DFT results

Ge2ZrSiO6 [Pmm2, No. 25], on the lattice of Ge2ZrTiO6
functional: r2SCAN meta-GGA
⟨dNN⟩: 1.854 Å
⟨dNN⟩ (Si site, 5-fold coordination): 1.812 Å